Relaxed structures from a DFT study of Li on Hf's site in HfZrO4 (P21)

They can include metastable forms and reference structures, such as a clean host or a free molecule. Learned potentials proposed many of the starting structures, and made any amorphous part.

A periodic cell (Hf15LiO64Zr16, charge +3), relaxed in DD-RSH-CAM with forces of up to 0.17 eV/Å left:
96
Lattice="-0.0046 0 10.5321 10.0993 0 5.2652 -0.0023 10.1551 5.266" pbc="T T T"
O 2.125 0.721 2.06
Zr 1.286 2.497 2.578
O 2.897 3.291 3.35
O 0.023 1.248 3.726
O 5.222 1.278 3.804
O 0.166 6.382 3.873
O 0.17 3.816 4.064
O 2.828 5.835 4.514
O 2.812 0.807 4.587
Hf 3.946 2.518 5.091
Hf 1.128 5.155 5.404
O 2.219 3.337 5.922
Li 1.284 9.623 5.873
O 7.172 3.39 6.012
O 2.191 8.079 6.088
O 5.011 1.224 6.4
O 4.816 6.341 6.493
O 4.834 3.771 6.705
O 7.498 0.933 7.003
O 7.238 5.917 7.145
O 2.209 0.822 7.215
O 2.082 5.671 7.242
Zr 1.262 2.667 7.503
Zr 6.227 2.529 7.734
Zr 1.161 7.598 7.765
Zr 6.126 7.58 7.774
Zr 3.807 5.064 8.059
Zr 8.89 5.066 8.079
Zr 3.791 10.145 8.087
O 7.855 3.354 8.636
O 2.834 3.256 8.665
O 2.818 8.357 8.693
O 7.7 8.399 8.798
O 4.975 1.283 9.056
O 5.163 6.348 9.118
O 0.138 6.277 9.155
O 0.129 3.662 9.251
O 5.264 3.841 9.305
O 0.135 8.835 9.393
O 5.181 8.893 9.374
O 1.309 1.132 9.638
O 7.716 0.834 9.751
O 2.813 5.783 9.844
O 7.907 5.898 9.791
O 2.499 0.775 9.907
Hf 8.866 2.535 10.32
Hf 3.976 2.681 10.37
Hf 3.847 7.592 10.377
Hf 8.998 7.734 10.39
O 0.666 1.516 10.622
Hf 6.347 10.122 10.623
Hf 6.146 0.006 10.719
Hf 1.137 5.002 10.684
Hf 6.283 5.123 10.677
Hf 1.184 10.112 10.702
O 2.19 3.2 11.249
O 7.225 3.334 11.25
O 2.285 8.466 11.359
O 7.339 8.474 11.384
O 4.773 1.285 11.668
O 9.939 1.256 11.742
O 4.884 6.369 11.747
O 9.88 6.401 11.758
O 4.833 3.847 11.912
O 9.882 3.841 11.874
O 4.947 8.884 11.934
O 9.895 8.958 12.025
O 7.152 0.844 12.409
O 2.164 5.776 12.421
O 7.234 5.848 12.438
Zr 6.176 2.578 12.963
Zr 6.213 7.579 13.013
Zr 1.179 7.627 13.063
Zr 3.884 10.058 13.164
Zr 3.844 5.114 13.336
Zr 8.902 5.086 13.294
Zr 8.792 9.988 13.416
O 7.813 3.358 13.901
O 2.835 8.42 13.932
O 7.817 8.332 14.059
O 5.197 6.367 14.395
O 0.054 8.96 14.431
O 5.209 3.833 14.587
O 5.196 8.918 14.591
O 8.107 0.811 14.941
O 7.856 5.817 15.08
Hf 8.688 2.646 15.574
Hf 3.82 7.603 15.642
Hf 8.915 7.521 15.689
Hf 6.164 5.119 15.969
O 7.419 8.602 16.756
O 9.905 6.229 17.028
O 9.884 3.575 17.21
O 9.968 8.781 17.165
O 4.856 8.884 17.227
Zr 8.651 9.832 18.338

A periodic cell (Hf15LiO64Zr16, charge +3), relaxed in DD-RSH-CAM with forces of up to 0.42 eV/Å left:
96
Lattice="-0.0046 0 10.5321 10.0993 0 5.2652 -0.0023 10.1551 5.266" pbc="T T T"
O 2.129 0.795 2.038
Zr 1.245 2.493 2.66
Zr 3.781 0.003 2.807
O 2.877 3.327 3.358
O 0.027 1.226 3.769
O 5.193 1.281 3.774
O 0.16 6.358 3.882
O 0.155 3.797 4.104
O 2.817 5.84 4.52
O 2.791 0.833 4.567
Hf 3.943 2.516 5.095
Hf 1.131 5.143 5.423
O 2.227 3.338 5.952
O 7.219 3.417 6.018
Li 1.401 9.788 5.964
O 2.202 8.131 6.098
O 5.036 1.224 6.376
O 4.808 6.334 6.496
O 4.85 3.771 6.698
O 7.564 0.974 6.966
O 2.237 0.832 7.175
O 2.094 5.697 7.236
O 7.227 5.91 7.161
Zr 1.257 2.651 7.536
Zr 6.261 2.527 7.704
Zr 1.159 7.612 7.747
Zr 6.114 7.576 7.785
Zr 3.808 5.07 8.057
Zr 8.872 5.059 8.108
O 7.875 3.336 8.646
O 2.844 3.281 8.688
O 2.799 8.394 8.698
O 7.67 8.389 8.82
O 5.051 1.265 9.018
O 5.15 6.345 9.127
O 0.127 6.282 9.159
O 0.156 3.653 9.308
O 5.293 3.828 9.291
O 0.126 8.832 9.375
O 5.161 8.9 9.379
O 1.365 1.291 9.527
O 7.732 0.824 9.751
O 2.786 5.83 9.825
O 7.892 5.885 9.791
O 2.573 0.788 9.868
Hf 4.034 2.603 10.287
Hf 8.854 2.515 10.359
Hf 3.827 7.608 10.382
Hf 9.003 7.738 10.394
O 0.513 1.199 10.464
Hf 6.349 10.108 10.607
Hf 1.106 5.076 10.668
Hf 6.261 5.123 10.685
Hf 1.177 10.115 10.7
O 2.291 3.319 11.32
O 7.22 3.346 11.263
O 2.264 8.465 11.353
O 7.346 8.487 11.409
O 4.8 1.261 11.647
O 4.871 6.365 11.75
O 9.939 1.247 11.772
O 9.879 6.395 11.76
O 4.792 3.819 11.892
O 9.886 3.832 11.92
O 4.933 8.879 11.948
O 9.908 8.957 12.02
O 7.168 0.863 12.387
O 2.152 5.762 12.408
O 7.223 5.844 12.442
Zr 6.174 2.572 12.965
Zr 6.192 7.582 13.021
Zr 1.161 7.626 13.073
Zr 3.859 10.051 13.187
Zr 3.84 5.121 13.34
Zr 8.878 5.079 13.307
Zr 8.791 9.972 13.402
O 7.833 3.339 13.914
O 2.842 8.374 13.906
O 7.787 8.355 14.073
O 5.195 6.362 14.4
O 0.018 8.914 14.386
O 5.212 3.831 14.583
O 5.177 8.908 14.61
O 8.039 0.792 14.911
O 7.842 5.837 15.075
Hf 8.712 2.592 15.588
Hf 3.806 7.605 15.649
Hf 8.903 7.537 15.681
Hf 6.164 5.118 15.97
Hf 6.165 10.138 15.982
O 7.422 8.597 16.773
O 9.874 6.229 17.037
O 9.96 8.779 17.142
O 9.95 3.513 17.212
O 4.86 8.876 17.24
Zr 8.637 9.809 18.336

A periodic cell (Hf15LiO64Zr16, charge +2, net moment 1 μB), relaxed in DD-RSH-CAM with forces of up to 0.33 eV/Å left:
96
Lattice="-0.0046 0 10.5321 10.0993 0 5.2652 -0.0023 10.1551 5.266" pbc="T T T"
Zr 1.027 2.698 2.542
O 2.81 3.307 3.374
O 0.183 1.292 3.857
O 5.304 1.263 3.902
O 0.196 6.354 3.865
O 0.144 3.84 4.088
O 2.81 0.804 4.366
O 7.967 0.729 4.598
Hf 3.857 2.545 5.101
Hf 1.183 0.022 5.434
Hf 6.301 0.006 5.457
Hf 1.195 5.104 5.459
O 2.282 8.559 5.922
O 7.253 3.231 6.026
O 2.243 3.359 6.034
O 4.861 1.234 6.442
O 4.93 6.281 6.395
O 9.954 1.367 6.601
O 4.894 3.764 6.735
O 2.24 5.959 7.132
O 7.201 0.718 7.225
O 2.22 0.768 7.224
O 7.265 5.827 7.152
Zr 6.278 7.566 7.713
Zr 6.231 2.509 7.767
Zr 1.15 2.558 7.762
Zr 1.091 7.627 7.806
Zr 8.962 0.017 8.029
Zr 3.845 5.059 8.024
Zr 8.893 5.145 8.099
Zr 4.071 10.074 8.186
O 7.885 3.326 8.641
O 2.823 8.436 8.582
O 7.862 8.382 8.614
O 2.829 3.264 8.713
O 0.077 1.359 9.024
O 5.171 6.348 9.038
O 0.163 6.375 9.126
O 4.938 1.251 9.162
O 0.179 8.924 9.349
O 5.227 8.884 9.339
O 5.235 3.823 9.359
O 0.161 3.85 9.367
O 7.817 0.818 9.789
O 2.818 5.832 9.79
O 7.882 5.892 9.802
O 2.591 0.404 10.323
Hf 8.88 2.536 10.38
Hf 3.845 7.561 10.352
Hf 8.973 7.667 10.355
Li 0.414 0.043 10.543
Hf 3.91 2.673 10.451
Hf 6.214 0.005 10.721
Hf 1.16 5.102 10.723
Hf 6.257 5.098 10.69
O 2.173 3.25 11.335
O 7.238 3.307 11.284
O 2.263 8.45 11.275
O 7.283 8.376 11.252
O 9.937 1.291 11.699
O 4.888 6.341 11.678
O 9.951 6.366 11.739
O 4.736 1.248 11.804
O 4.928 8.854 11.921
O 4.871 3.814 11.962
O 9.928 3.833 11.977
O 9.917 8.865 11.991
O 2.192 5.845 12.428
O 7.254 5.812 12.436
O 7.193 0.775 12.451
Zr 6.255 2.563 13.035
Zr 6.32 7.606 12.974
Zr 1.156 7.679 13.04
Zr 3.903 10.033 13.176
Zr 3.819 5.074 13.319
Zr 8.908 5.077 13.354
O 7.864 3.332 13.945
O 2.917 8.333 13.876
O 7.943 8.358 13.888
O 5.231 6.334 14.313
O 0.122 8.878 14.505
O 5.18 3.803 14.615
O 5.287 8.886 14.557
O 2.843 5.877 15.061
O 7.891 5.856 15.084
Hf 4.04 7.521 15.532
Hf 8.907 7.644 15.645
Hf 8.973 2.506 15.659
Hf 6.286 4.988 15.962
O 7.256 8.421 16.514
O 2.453 9.878 16.652
O 9.938 6.411 17.014
O 9.9 3.91 17.247
O 4.889 8.837 17.205
O 9.943 8.93 17.183
Zr 8.931 10.153 18.586

A periodic cell (Hf15LiO64Zr16, charge +1), relaxed in DD-RSH-CAM with forces of up to 0.21 eV/Å left:
96
Lattice="-0.0046 0 10.5321 10.0993 0 5.2652 -0.0023 10.1551 5.266" pbc="T T T"
Zr 1.016 2.703 2.524
O 2.81 3.296 3.369
O 0.188 1.29 3.837
O 5.281 1.255 3.883
O 0.186 6.359 3.866
O 0.145 3.836 4.085
O 2.805 0.789 4.37
O 2.838 5.869 4.546
O 7.927 0.737 4.585
Hf 3.853 2.529 5.094
Hf 1.188 0.014 5.426
Hf 6.272 0.004 5.463
Hf 1.189 5.093 5.461
O 7.246 3.242 6.014
O 2.233 3.338 6.024
O 2.344 8.582 5.983
O 4.852 1.24 6.449
O 4.919 6.29 6.41
O 9.951 1.366 6.582
O 4.888 3.775 6.736
O 2.232 5.928 7.142
O 2.214 0.747 7.235
O 7.21 0.73 7.212
O 7.255 5.818 7.156
Zr 6.281 7.563 7.73
Zr 1.149 2.547 7.759
Zr 6.219 2.511 7.768
Zr 1.11 7.642 7.771
Zr 8.966 0.022 8.003
Zr 3.849 5.046 8.045
Zr 8.888 5.14 8.107
Zr 4.047 10.056 8.143
O 7.88 3.321 8.641
O 2.832 8.407 8.599
O 7.87 8.378 8.626
O 2.831 3.227 8.703
O 0.043 1.367 9.004
O 5.041 1.254 9.141
O 5.178 6.337 9.053
O 0.166 6.381 9.114
O 0.188 8.928 9.326
O 0.16 3.849 9.371
O 5.207 3.808 9.373
O 5.212 8.882 9.351
O 7.855 0.798 9.793
O 2.819 5.823 9.8
O 7.872 5.887 9.803
O 2.696 0.515 10.295
Hf 8.882 2.532 10.377
Hf 3.839 7.568 10.36
Hf 8.976 7.685 10.365
Li 0.712 0.082 10.473
Hf 3.874 2.594 10.453
Hf 6.241 0.003 10.72
Hf 1.154 5.107 10.727
Hf 6.242 5.083 10.689
O 2.17 3.268 11.335
O 7.238 3.303 11.277
O 2.238 8.423 11.262
O 7.263 8.376 11.255
O 9.957 1.294 11.682
O 4.88 6.336 11.686
O 9.951 6.365 11.729
O 4.805 1.25 11.807
O 4.857 3.795 11.969
O 9.926 3.828 11.981
O 4.904 8.868 11.964
O 9.9 8.851 11.983
O 7.226 0.782 12.441
O 2.184 5.838 12.441
O 7.246 5.811 12.437
Zr 6.252 2.553 13.034
Zr 6.3 7.602 12.986
Zr 1.155 7.679 13.037
Zr 3.82 5.076 13.324
Zr 3.885 10.05 13.261
Zr 8.905 5.079 13.352
O 7.864 3.339 13.934
O 2.912 8.316 13.874
O 7.928 8.364 13.885
O 5.222 6.33 14.326
O 0.131 8.883 14.501
O 5.175 3.796 14.618
O 5.276 8.877 14.593
O 7.89 5.861 15.084
Hf 4.001 7.548 15.566
Hf 8.919 7.649 15.629
Hf 8.954 2.492 15.654
Hf 6.27 4.998 15.956
O 7.279 8.41 16.522
O 2.528 9.953 16.768
O 9.927 6.415 17.012
O 9.891 3.916 17.247
O 4.943 8.832 17.231
O 9.941 8.933 17.178
Zr 8.93 10.15 18.591

A periodic cell (Hf15LiO64Zr16, net moment 1 μB), relaxed in DD-RSH-CAM with forces of up to 0.17 eV/Å left:
96
Lattice="-0.0046 0 10.5321 10.0993 0 5.2652 -0.0023 10.1551 5.266" pbc="T T T"
O 2.279 0.732 1.672
Zr 1.062 2.648 2.473
O 2.834 3.272 3.334
O 5.272 1.25 3.829
O 0.209 1.279 3.832
O 0.189 6.336 3.842
O 0.159 3.816 4.05
O 2.839 0.76 4.434
O 2.861 5.792 4.527
O 7.919 0.748 4.553
Hf 3.855 2.529 5.065
Hf 1.182 0.01 5.41
Hf 1.189 5.074 5.442
O 7.246 3.243 5.994
O 2.207 3.271 5.97
O 2.228 8.129 6.018
O 4.869 1.22 6.392
O 4.878 6.295 6.428
O 9.816 1.396 6.611
O 4.882 3.756 6.711
O 7.241 5.813 7.15
O 7.165 0.688 7.209
O 2.212 0.753 7.248
O 2.158 5.708 7.22
Zr 6.24 2.498 7.723
Zr 1.167 2.561 7.737
Zr 1.192 7.63 7.668
Zr 6.263 7.574 7.712
Zr 8.974 0.02 7.991
Zr 3.859 5.035 8.041
Zr 8.898 5.121 8.068
Zr 4.009 10.081 8.13
O 7.893 3.303 8.602
O 2.861 8.386 8.634
O 7.856 8.375 8.616
O 2.852 3.222 8.7
O 0.058 1.384 8.974
O 4.906 1.251 9.111
O 5.204 6.339 9.067
O 0.172 6.38 9.113
O 5.254 3.811 9.349
O 0.178 3.856 9.348
O 0.184 8.931 9.313
O 5.222 8.88 9.329
O 7.827 0.814 9.756
O 2.858 5.815 9.811
O 7.896 5.86 9.789
Hf 3.854 7.569 10.349
Hf 8.903 2.529 10.351
Hf 8.961 7.651 10.353
Hf 3.925 2.667 10.45
Hf 1.161 5.127 10.702
Hf 6.269 5.099 10.69
Hf 6.291 10.129 10.684
O 2.426 0.819 10.915
O 7.255 3.301 11.247
O 7.258 8.35 11.238
O 2.205 3.361 11.304
O 2.263 8.44 11.289
O 4.871 1.263 11.72
O 9.95 1.279 11.664
O 4.893 6.329 11.695
O 9.929 6.329 11.718
O 9.915 3.809 11.948
O 4.921 8.83 11.918
O 4.894 3.807 11.955
O 9.875 8.839 11.958
O 7.252 0.761 12.421
O 7.261 5.81 12.434
O 2.202 5.888 12.436
Zr 6.284 2.536 13.004
Zr 6.289 7.581 13.009
Zr 1.147 7.678 13.026
Zr 3.913 10.038 13.151
Zr 8.957 0.002 13.325
Zr 3.83 5.071 13.315
Zr 8.941 5.088 13.34
O 7.882 3.331 13.904
O 2.852 8.427 13.921
O 7.914 8.367 13.884
O 5.21 6.321 14.327
O 0.118 8.854 14.49
O 5.199 3.79 14.598
O 5.241 8.887 14.567
O 7.881 5.857 15.068
Hf 8.97 2.486 15.624
Hf 3.865 7.571 15.613
Hf 8.93 7.64 15.598
Hf 6.243 5.026 15.942
Li 0.978 9.637 15.938
Hf 6.232 10.127 15.954
O 7.26 8.391 16.506
O 9.921 6.41 17.005
O 9.928 3.912 17.22
O 4.893 8.862 17.217
O 9.938 8.922 17.166

A periodic cell (Hf15LiO64Zr16, charge -1), relaxed in DD-RSH-CAM with forces of up to 0.11 eV/Å left:
96
Lattice="-0.0046 0 10.5321 10.0993 0 5.2652 -0.0023 10.1551 5.266" pbc="T T T"
Zr 1.103 2.593 2.42
O 2.83 3.286 3.358
O 5.247 1.244 3.807
O 0.205 1.273 3.816
O 0.187 6.346 3.847
O 0.158 3.815 4.058
O 2.832 0.764 4.445
O 2.862 5.778 4.536
O 7.895 0.754 4.55
Hf 3.855 2.527 5.06
Hf 1.186 0.01 5.401
Hf 1.191 5.066 5.444
O 7.242 3.249 5.998
O 2.207 3.259 5.979
O 2.224 8.078 6.025
O 4.866 1.219 6.388
O 4.88 6.298 6.428
O 9.817 1.368 6.582
O 4.875 3.754 6.721
O 7.166 0.689 7.205
O 2.149 5.672 7.232
O 7.239 5.809 7.162
O 2.208 0.743 7.269
Zr 6.225 2.492 7.742
Zr 1.194 7.622 7.667
Zr 6.252 7.58 7.721
Zr 1.171 2.558 7.751
Zr 8.967 0.017 7.984
Zr 3.854 5.017 8.066
Zr 8.904 5.109 8.078
Zr 3.956 10.113 8.06
O 7.885 3.301 8.608
O 2.849 8.405 8.622
O 7.868 8.365 8.62
O 2.848 3.213 8.711
O 0.024 1.395 8.965
O 4.954 1.24 9.087
O 5.202 6.328 9.065
O 0.153 6.383 9.114
O 0.174 8.931 9.32
O 5.22 8.874 9.321
O 5.231 3.79 9.364
O 0.182 3.861 9.361
O 7.842 0.807 9.757
O 2.834 5.855 9.799
O 7.894 5.853 9.795
Hf 8.917 2.529 10.347
Hf 3.857 7.585 10.338
Hf 8.98 7.661 10.358
Hf 3.861 2.593 10.491
Hf 1.157 5.148 10.715
Hf 6.256 5.073 10.682
Hf 6.273 10.123 10.676
O 2.55 0.879 10.789
O 7.264 8.353 11.239
O 7.273 3.304 11.252
O 2.239 3.481 11.341
O 2.257 8.443 11.279
O 4.967 1.27 11.714
O 9.969 1.281 11.653
O 4.89 6.324 11.678
O 9.923 6.324 11.719
O 4.912 8.832 11.922
O 4.896 3.786 11.974
O 9.92 3.804 11.959
O 9.884 8.838 11.966
O 2.389 0.917 12.221
O 7.287 0.757 12.418
O 7.253 5.805 12.436
O 2.2 5.931 12.449
Zr 6.285 2.526 13.002
Zr 6.28 7.573 13.001
Zr 1.149 7.692 13.038
Zr 3.913 10.042 13.175
Zr 3.814 5.059 13.304
Zr 8.936 5.084 13.338
O 7.888 3.336 13.907
O 2.861 8.415 13.919
O 7.907 8.36 13.884
O 5.2 6.316 14.316
O 0.133 8.877 14.511
O 5.205 3.787 14.61
O 5.249 8.878 14.565
O 7.873 5.856 15.074
Hf 8.957 2.496 15.625
Hf 3.864 7.57 15.613
Hf 8.924 7.64 15.601
Li 1.013 9.848 15.945
Hf 6.243 10.128 15.944
Hf 6.239 5.023 15.951
O 7.258 8.381 16.512
O 9.908 6.41 17.013
O 9.931 3.889 17.221
O 4.891 8.861 17.209
O 9.937 8.922 17.173
Zr 8.953 10.153 18.591

A periodic cell (Hf15LiO64Zr16, charge -2, net moment 1 μB), relaxed in DD-RSH-CAM with forces of up to 0.11 eV/Å left:
96
Lattice="-0.0046 0 10.5321 10.0993 0 5.2652 -0.0023 10.1551 5.266" pbc="T T T"
O 2.271 0.827 1.936
Zr 1.185 2.475 2.405
O 2.847 3.292 3.365
O 5.194 1.269 3.79
O 0.186 6.347 3.847
O 0.197 1.271 3.855
O 0.146 3.817 4.085
O 7.856 0.773 4.542
O 2.856 0.745 4.587
O 2.865 5.784 4.557
Hf 3.856 2.529 5.081
Hf 1.17 0.003 5.423
Hf 1.181 5.059 5.436
O 2.196 3.269 5.982
O 7.26 3.277 5.988
O 2.232 8.151 6.029
O 4.872 1.249 6.423
O 4.876 6.319 6.452
O 9.772 1.36 6.597
O 4.889 3.784 6.717
O 7.18 0.693 7.191
O 2.156 5.711 7.222
O 7.243 5.819 7.179
O 2.187 0.735 7.267
Zr 6.246 2.502 7.724
Zr 1.152 2.554 7.747
Zr 1.177 7.632 7.674
Zr 6.23 7.615 7.742
Zr 8.959 0.017 8
Zr 3.822 10.15 8.037
Zr 3.856 5.05 8.061
Zr 8.926 5.086 8.073
O 2.867 3.223 8.645
O 7.892 3.295 8.613
O 2.833 8.373 8.646
O 7.862 8.38 8.639
O 0.024 1.395 8.986
O 5.168 1.269 9.075
O 5.204 6.341 9.08
O 0.155 6.377 9.117
O 0.165 8.919 9.328
O 5.223 3.822 9.364
O 0.184 3.853 9.351
O 5.205 8.869 9.354
O 2.774 0.77 9.827
O 7.885 0.779 9.784
O 2.849 5.827 9.814
O 7.9 5.85 9.804
Hf 8.921 2.53 10.351
Hf 3.889 2.595 10.396
Hf 3.85 7.6 10.357
Hf 8.977 7.669 10.365
Hf 1.163 5.117 10.726
Hf 6.261 5.087 10.697
Hf 6.231 10.124 10.68
O 7.26 3.302 11.244
O 7.245 8.359 11.245
O 2.243 3.374 11.263
O 2.206 8.392 11.269
O 4.881 1.264 11.657
O 9.955 1.286 11.683
O 4.887 6.338 11.701
O 9.923 6.322 11.715
O 4.904 3.803 11.984
O 9.915 3.808 11.97
O 9.852 8.814 11.992
O 4.88 8.865 11.96
O 7.25 0.759 12.422
O 7.249 5.823 12.446
O 2.194 5.868 12.454
Zr 6.261 2.527 13.008
Zr 6.252 7.603 12.999
Zr 1.153 7.68 13.037
Zr 8.945 0.001 13.349
Zr 3.835 5.064 13.328
Zr 8.925 5.088 13.345
Zr 3.889 10.112 13.278
O 7.875 3.336 13.895
O 2.88 8.347 13.882
O 7.879 8.358 13.904
O 5.216 6.332 14.344
O 0.136 8.879 14.52
O 5.214 3.802 14.621
O 5.211 8.9 14.604
O 7.888 5.849 15.088
Hf 8.962 2.496 15.643
Hf 3.856 7.584 15.628
Hf 8.917 7.641 15.613
Hf 6.245 10.146 15.949
Hf 6.241 5.046 15.968
Li 1.241 9.868 15.971
O 7.246 8.376 16.523
O 9.913 6.397 17.011
O 9.961 3.869 17.22
O 4.879 8.882 17.234
O 9.914 8.918 17.19

A periodic cell (Hf15LiO64Zr16, charge -3), relaxed in DD-RSH-CAM:
96
Lattice="-0.0046 0 10.5321 10.0993 0 5.2652 -0.0023 10.1551 5.266" pbc="T T T"
O 2.282 0.849 1.939
Zr 1.184 2.485 2.406
Zr 3.834 0.01 2.768
O 2.846 3.295 3.367
O 5.2 1.274 3.813
O 0.18 6.343 3.847
O 0.208 1.27 3.853
O 0.147 3.817 4.09
O 7.846 0.761 4.55
O 2.865 0.742 4.573
O 2.866 5.782 4.565
Hf 3.854 2.527 5.09
Hf 1.174 0.005 5.412
Hf 1.186 5.056 5.445
O 2.193 3.268 5.975
O 7.258 3.286 5.988
O 2.232 8.157 6.029
O 4.862 1.277 6.454
O 4.88 6.333 6.454
O 9.775 1.367 6.599
O 4.887 3.803 6.719
O 2.16 0.731 7.171
O 7.191 0.704 7.189
O 2.156 5.726 7.221
O 7.238 5.816 7.187
Zr 6.239 2.517 7.733
Zr 1.178 7.639 7.672
Zr 6.227 7.617 7.743
Zr 1.163 2.523 7.75
Zr 8.964 0.016 7.993
Zr 3.821 0.008 8.12
Zr 3.851 5.056 8.082
Zr 8.918 5.085 8.082
O 2.85 3.278 8.613
O 7.897 3.292 8.617
O 2.837 8.388 8.639
O 7.866 8.364 8.636
O 0.001 1.393 8.978
O 5.268 1.265 9.092
O 5.206 6.345 9.092
O 0.149 6.372 9.107
O 0.161 8.911 9.314
O 5.214 8.875 9.347
O 0.174 3.846 9.363
O 5.197 3.801 9.369
O 2.903 0.777 9.747
O 7.913 0.759 9.793
O 7.891 5.838 9.815
O 2.837 5.852 9.819
Hf 3.809 2.457 10.355
Hf 8.928 2.523 10.357
Hf 3.853 7.623 10.369
Hf 8.975 7.67 10.366
Hf 1.163 5.114 10.721
Hf 6.234 5.062 10.703
Hf 6.207 10.134 10.71
O 7.27 3.296 11.248
O 7.241 8.365 11.245
O 2.227 3.363 11.255
O 2.183 8.373 11.256
O 4.92 1.273 11.699
O 9.937 1.275 11.678
O 4.875 6.341 11.702
O 9.921 6.319 11.712
O 4.921 3.813 12.016
O 9.924 3.798 11.982
O 9.853 8.813 11.984
O 4.865 8.873 11.96
O 7.256 0.753 12.427
O 7.241 5.824 12.449
O 2.185 5.851 12.463
Zr 6.247 2.529 13.009
Zr 6.226 7.621 12.992
Zr 1.145 7.672 13.026
Zr 3.84 5.057 13.325
Zr 8.914 5.081 13.341
O 7.872 3.337 13.898
O 2.869 8.328 13.882
O 7.873 8.356 13.897
O 5.214 6.332 14.346
O 0.138 8.872 14.508
O 5.209 3.802 14.637
O 5.221 8.889 14.609
O 7.887 5.846 15.092
Hf 8.95 2.49 15.644
Hf 3.857 7.591 15.628
Hf 8.914 7.641 15.604
Li 1.403 9.904 15.888
Hf 6.249 10.153 15.948
Hf 6.236 5.053 15.97
O 7.246 8.367 16.524
O 9.909 6.395 17.006
O 9.952 3.873 17.227
O 4.881 8.888 17.232
O 9.905 8.915 17.18
Zr 8.934 10.151 18.612

A periodic cell (Hf15LiO64Zr16, charge +3), relaxed in HSE06 with forces of up to 0.29 eV/Å left:
96
Lattice="-0.0046 0 10.5321 10.0993 0 5.2652 -0.0023 10.1551 5.266" pbc="T T T"
O 2.107 0.764 2.045
Zr 1.245 2.498 2.632
Zr 3.786 0.013 2.81
O 2.9 3.298 3.338
O 0.044 1.23 3.787
O 5.215 1.286 3.8
O 0.176 6.374 3.897
O 0.178 3.806 4.084
O 2.838 5.813 4.537
O 2.813 0.811 4.583
Hf 3.948 2.526 5.094
Hf 1.127 5.153 5.425
O 2.213 3.318 5.93
O 7.202 3.39 5.997
Li 1.387 9.781 5.952
O 2.171 8.093 6.067
O 5.016 1.233 6.402
O 4.795 6.342 6.508
O 4.835 3.78 6.684
O 7.539 0.951 6.984
O 2.215 0.815 7.19
O 7.208 5.885 7.174
O 2.07 5.665 7.253
Zr 1.247 2.658 7.537
Zr 6.255 2.542 7.707
Zr 1.15 7.613 7.752
Zr 6.11 7.592 7.773
Zr 3.812 5.084 8.063
Zr 8.876 5.072 8.109
O 7.894 3.321 8.634
O 2.863 3.266 8.674
O 2.823 8.367 8.671
O 7.702 8.36 8.798
O 5.065 1.271 9.045
O 5.17 6.351 9.146
O 0.142 6.287 9.169
O 0.166 3.66 9.288
O 5.303 3.84 9.276
O 0.147 8.833 9.37
O 5.183 8.906 9.356
O 1.374 1.306 9.548
O 7.754 0.805 9.779
O 2.801 5.816 9.841
O 7.912 5.872 9.81
O 2.577 0.779 9.893
Hf 4.03 2.628 10.299
Hf 8.862 2.53 10.356
Hf 3.834 7.622 10.374
Hf 9.015 7.752 10.393
O 0.491 1.2 10.484
Hf 6.341 10.125 10.613
Hf 6.149 0.002 10.717
Hf 1.109 5.07 10.681
Hf 6.259 5.139 10.687
Hf 1.17 10.133 10.701
O 7.199 3.326 11.243
O 2.284 3.316 11.313
O 2.246 8.448 11.336
O 7.326 8.465 11.385
O 4.772 1.277 11.672
O 9.919 1.253 11.795
O 4.852 6.377 11.765
O 9.858 6.399 11.776
O 4.794 3.844 11.881
O 9.869 3.835 11.897
O 4.918 8.894 11.923
O 9.892 8.966 12.009
O 7.136 0.843 12.409
O 2.14 5.745 12.429
O 7.203 5.826 12.457
Zr 6.169 2.589 12.966
Zr 6.186 7.597 13.012
Zr 1.154 7.645 13.066
Zr 3.868 10.071 13.188
Zr 3.847 5.133 13.345
Zr 8.885 5.091 13.31
Zr 8.796 9.982 13.415
O 7.855 3.318 13.89
O 2.856 8.37 13.896
O 7.813 8.329 14.053
O 5.212 6.372 14.42
O 0.048 8.94 14.388
O 5.226 3.835 14.569
O 5.196 8.915 14.588
O 8.049 0.778 14.922
O 7.863 5.809 15.092
Hf 8.721 2.588 15.576
Hf 3.811 7.61 15.64
Hf 8.909 7.538 15.68
Hf 6.165 5.122 15.976
O 7.393 8.579 16.75
O 9.869 6.239 17.054
O 9.947 8.793 17.13
O 9.936 3.529 17.195
O 4.833 8.884 17.214
Zr 8.64 9.825 18.337
